## BaYSe2F (P4/mmm)
LDA results
bulk modulus: 66 GPa